optB86b-vdW on r2SCAN geometries predicts that In dissolved in ScAl [Pm3̄m] (rich limits set by the pure elements or spontaneous vacancies, ignoring other compounds) (remark: the same calculation in r2SCAN missed its lab check; this route is in doubt) has an activation energy for Sc-vacancy-mediated diffusion at equilibrium under Sc-rich conditions, referenced to the most stable site of 4.52 eV, an activation energy for Al-vacancy-mediated diffusion at equilibrium under Sc-rich conditions, referenced to the most stable site of 2.91 eV, an activation energy for Sc-vacancy-mediated diffusion at equilibrium under Al-rich conditions, referenced to the most stable site of 1.66 eV and an activation energy for Al-vacancy-mediated diffusion at equilibrium under Al-rich conditions, referenced to the most stable site of 3.86 eV.